Computed values

Crystal, Symmetry, Theory, Result, experimental value
hafnium telluride (Hf2Te), "Cmcm, orthorhombic", BEEF-vdW, "near-Fermi-level density of states (DOS, window half-width ≈ 0.2 eV) 0.622 states/eV per atom", -
NiAs-type CoAs, -, PBEsol, ΔHf -0.34 eV/atom, CoAs (Pnma): formation enthalpy = -40.6 kJ/mol (298.15 K)